Task: estimate the r2SCAN meta-GGA result for the Rh(In) defect in zinc blende indium(III) phosphide (F-43m) (charge +2, atom: In with 4 P at 2.55 to 2.65 Å, 4.1 Å from the defect).
Answer: ground-state q_Bader(In) 0.81 e and In Bader charge variation ΔQ with respect to the perfect lattice -0.01 e